DFT results

r2SCAN gives F at the fcc Cu Σ9 (114)[1-10] symmetric tilt GB (solute on the Cu site 2.1 Å away from the interface plane, boundary area of 1.08 nm² per solute atom) (remark: this method missed its lab check) a solute segregation energy, referenced to a substitutional site in bulk Cu (negative values favour segregation) of -0.38 eV.